cubic praseodymium dihydride / vdW-DF2 / lattice parameter a: 5.664 angstrom [experiment: a = 5.517 Å (fcc)]
cubic yttrium sesquioxide (Ia-3, no. 206) / DFT (PBE) / lattice parameter a: 10.660 angstrom [experiment: a = 10.6 Å (bixbyite, phase in directionally solidified NiO-Y2O3 eutectic, X-ray diffraction)]